According to rev-vdW-DF2, SiH3Cl adsorbed on Si-terminated MnP-type RhSi(011) (axes b < a < c) precovered with 4.4 CH2CHCH2 per nm² (periodic surface cell of 1.58 square nanometres) (remark: an adsorbed state may be short-lived) has a d_max(Si-H) within the adsorbate of 1.49 Å and a silicon–chlorine bond length in the adsorbate of 2.08 Å.